When Si substituting for W in WPt2 (Immm) (1 in 9) is calculated with OFR2 (remark: doubtful: it includes the strain energy of another functional's geometry), the substitution energy E<sub>sub</sub> is 0.6 eV.
We ran HISS on the (11-20) surface of MgCdS2 (R3m) (10.2 Å film) and found that its calculated band-gap energy is 3.6 eV.
When Al<sub>4</sub>P<sub>2</sub>AsSb (No. 38) is calculated with r²SCAN, the calculated max. energy gap near E<sub>F</sub> is 0.773 eV and the calculated highest occupied to lowest unoccupied eigenvalue gap is 0.773 eV.
We ran GGA-PBEsol on Ru<sub>5</sub>Rh<sub>3</sub>Co<sub>4</sub> (No. 156) and found that its electronic density of states near the Fermi level (within about 0.4 eV) is 1.075 states/eV per atom, its spin polarization ratio near the Fermi energy is -9.40 % and its largest local spin magnetic moment μ<sub>spin</sub> is 1.700 μB.